Q: What does HSE06+D3(BJ) give for a neutral Se-site vacancy (V(Se)) (next to 1 Sn, 1 Ti and 1 Zr) in ZrTi₂SnSe₈ (space group C2/m) (36-atom cell, from the pure elements) (remark: doubtful: it includes the strain energy of another functional's geometry)?
A: The defect formation enthalpy ΔHf is 1.53 eV.

Task: estimate the r2SCAN+D3(BJ) result for a neutral Au vacancy in AgAuS (space group P21/m) (36-atom cell, from the pure elements) (remark: doubtful: it includes the strain energy of another functional's geometry).
Answer: defect formation enthalpy ΔHf 0.99 eV

Task: estimate the PET-MAD-S 1.6 (machine-learned potential) result for a neutral C interstitial defect (Cᵢ) in Mg₁₄YSn (space group Amm2) (32-atom cell, from the pure elements).
Answer: defect formation enthalpy ΔHf -0.01 eV

Task: estimate the LDA result for a neutral Sb-site vacancy (V(Sb)) (5-fold site) in a sheet of BiSb₂GaSe₆ (20-atom cell, from the pure elements) (remark: doubtful: it includes the strain energy of another functional's geometry).
Answer: defect formation enthalpy ΔHf 1.42 eV